Simulation summary

* HfO₂ in Pca2₁, no. 29, nitrogen–nitrogen defect pair (N_O–N_O), charge +1, spin 1/2, on the O site with 3 Hf at a mean 2.10 Å and the O site with 3 Hf at a mean 2.10 Å, about C1 symmetry, nucleus: Hf with 5 O at 2.03 to 2.19 Å and 2 N at 2.05 to 2.19 Å, 2.05 Å from the atom with the most spin: PBEsol on HSE06 geometries (remark: the electron may be partly the host's own) ∫(ρ↑ − ρ↓) dV over the atom's Voronoi cell 0.004 electrons
* 3C-SiC, rhodium replacing silicon (Rh_Si), 3C polytype, charge -1, spin 1, about Cs symmetry, nucleus: Rh with 4 C at 2.02 Å, part of the defect and with the most spin: PBEsol on HSE06 geometries (remark: the ground state is unsure) ∫(ρ↑ − ρ↓) dV over the atom's Voronoi cell 0.269 electrons